When CsIO3 (Pmn21) is calculated with r2SCAN meta-GGA, the NN I–O separation is 1.81 angstrom and the NN Cs–O separation is 3.23 angstrom. We ran r2SCAN+U on ZnCuNa2F6 (P21/c, #14) and found that its NN Cu–F separation is 1.90 angstrom, its NN Zn–F separation is 1.98 angstrom and its NN Na–F separation is 2.27 angstrom.